First-principles data

PBE+D3(BJ) gives Hf2TiSe6 (R-3) (-1.2% uniaxial strain along [11-20]) a mean transverse normal strain of 0.248 %.
r2SCAN predicts that Hf3Cu4Ge2 (P-62m) (+1.2% uniaxial strain along [11-20]) has a mean transverse normal strain of -0.355 %.
PBE predicts that MnFe3Ni4 (I4/mmm, No. 139) (+1.5% uniaxial strain along [001]) has a mean transverse normal strain of -0.878 %.
PBEsol gives RbZn4As3 (P4/mmm, No. 123) (-1.6% uniaxial strain along [110]) a mean transverse normal strain of 0.623 %.
PBE predicts that ordered W0.5Mo0.5N (P-3m1, No. 164) (+1.5% uniaxial strain along [0001]) has a mean transverse normal strain of -0.368 %.
PBE predicts that Si8Ge3C3Sn2 (P3m1, No. 156) (+1% uniaxial strain along [0001]) has a mean transverse normal strain of -0.295 %.
PBEsol gives NdMn2Si2 (I4/mmm) (-2% uniaxial strain along [001]) a mean transverse normal strain of 0.671 %.
PBEsol predicts that VHfCN (R3m, No. 160) (+1% uniaxial strain along [1-100]) has a mean transverse normal strain of -0.234 %.
PBE gives Nb2CN (P4/nmm, No. 129) (+4.5% uniaxial strain along [001]) a mean transverse normal strain of -0.652 %.
PBEsol predicts that HgSnN2 (R3m, No. 160) (-2.4% uniaxial strain along [11-20]) has a mean transverse normal strain of 0.902 %.
PBE gives CaGaAl2As (P3m1) (-3% uniaxial strain along [0001]) a mean transverse normal strain of 0.720 %.
r2SCAN+D3(BJ) gives NbW3S7Se (P3m1, No. 156) (-0.8% uniaxial strain along [11-20]) a mean transverse normal strain of 0.154 %.